Formula; Symmetry; Functional; Remark; Result; experiment
CdF2·H2O; Cmc21; r2SCAN + SOC; -; "valence spin splitting 1 meV; conduction spin splitting 0.00 meV"; -
ordered Sn0.5Si0.5F3; C2/c; r2SCAN + SOC; -; "valence spin splitting 0.00 meV; valence spin splitting coefficient α 0.00 eV Å; conduction spin splitting 0.00 meV; conduction spin splitting coefficient α 0.00 eV Å"; -
Ba3Pt8Sn; R3m; r2SCAN; elastically unstable; density 13.9 g/cm³; -
Rb2NpBr4F2; C2/m; r2SCAN+U; -; site moments (Np) 2.53 μB; -
AcNiRuO6; P312; r2SCAN+U; -; "bulk over shear modulus 2.87; longitudinal sound speed 5.68 km/s; transverse sound speed 2.77 km/s; mean sound speed 3.11 km/s; Debye temperature 392 K; minimum lattice thermal conductivity 1.1 W/(m K)"; -
Sr2CaUAs4; P2/m; HSE06; -; calculated band gap 0.0 eV; -
CsCl-type SrS; -; r2SCAN; -; bulk modulus 56 GPa; SrS (Fm-3m): bulk modulus = 58 GPa
EuGaTeO6; P312; r2SCAN; -; volume 13 Å³ per atom; -
Rh3PtGa2; Pmc21; r2SCAN; -; "interband ε2 (3 eV) 13; interband ε2 (5 eV) 6.8"; -
TaVPd4; C2/m; r2SCAN; -; magnetic moment 0.0 μB per atom; -
TaV3Mo8; Cmmm; r2SCAN; -; "interband ε2 (3 eV) 23; interband ε2 (5 eV) 17"; -
K2GeSe3; C2/m; HSE06; -; calculated band gap 2.2 eV; -